First-principles data

Calculations on the (0 1 0) face of TlNbI3Br2Cl (P1, No. 1) with r²SCAN+rVV10 (remark: perhaps lowered by a distortion) yield an E_surf of 0.2 J/m². Calculations on Hg2Ga4GeSiP8 (P2, No. 3) with DFT-HSE06 yield a net magnetic moment μ of 0.0 μB per atom. With r²SCAN's bands fitted to HSE06's (with spin-orbit coupling), we obtain for lithium titanium iridium silicide (LiTiIrSi) (F-43m, No. 216) (temperature: 900, bands: hse06, carriers: holes, doping: 19) a band gap used in the calculation (HSE06 with spin-orbit coupling) of 1.78 eV. Calculations on InGaAsP (R3m, No. 160) with Boltzmann equation in r²SCAN+rVV10 yield a wave-like tunneling fraction of the lattice thermal conductivity at 300 K from the Boltzmann transport equation with r2SCAN of 0.00 %, a max-to-min anisotropy ratio of the phonon thermal conductivity at 300 K from r²SCAN BTE calculations of 1.11, a lattice thermal conductivity along the least conductive direction at 300 K (BTE, r2SCAN) of 20.34 W/(m K), an average frequency-normalised phonon linewidth at 300 K (Boltzmann transport, r2SCAN) of 1.00 % and a r²SCAN+rVV10 κ_l,avg at T = 300 K of 21.83 W/(m K). With DFT-r2SCAN, we obtain for LuOSe (C2/m, No. 12) a net magnetic moment μ of 0.0 μB per atom. Calculations on the (110) surface of Ta2CN (P4/mmm) with DFT-r2SCAN yield a WF of 3.5 eV. Calculations on intermetallic TiTa (P4/nmm, No. 129) with DFT-r2SCAN yield a ρ_calc of 10.66 g/cm3, an energy relative to competing phases of 76 meV/atom, a cohesive energy of the solid of 6.25 eV atom⁻¹ and an electronic density of states at the Fermi level N(E_F) of 1.25 per eV per atom. With DFT-r2SCAN, we obtain for ordered In0.5Al0.5F3 (R-3, No. 148) a volume of 13 Å³/atom. With DFT-HSE06, we obtain for mercury aluminum sulfide (HgAl2S2) (P-6m2, No. 187) a calculated energy band gap of 1.1 eV. Calculations on ZnAl2GeN4 (Pmn21, No. 31) with a fit to the RPA's screening (on r²SCAN's bands) yield a screening parameter of 1.40 Å⁻¹. With DFT-HSE06, we obtain for BiSbTe3 (C2/m, No. 12) a calculated energy band gap of 0.8 eV. Calculations on strontium zinc oxide (SrZnO2) (P3m1, No. 156) with DFT-HSE06 yield a HSE06 Fermi surface complexity factor for electrons of 1, a HSE06 electron effective mass along the lightest direction of 0.31 m0, a HSE06 electron effective mass along the heaviest direction of 0.46 m0, an assured electron complexity factor (HSE06) of 1, an assured electron density-of-states effective mass (HSE06) of 0.34 m0 and a smallest HSE06-calculated vertical energy difference between the electron band and the next band near the CB edge of 4.45 eV.